{"formula": "monoclinic ordered CaTiSn0.5Si0.5O5", "sg": "C2, #5", "case": "(010) biaxial strain, ε = +0.75%", "xc": "r2SCAN", "cell volume per atom [Å^3/atom]": 12.5}
{"formula": "Li3BiS4", "sg": "I-42m", "xc": "WC", "cell volume per atom [Å^3/atom]": 22.4}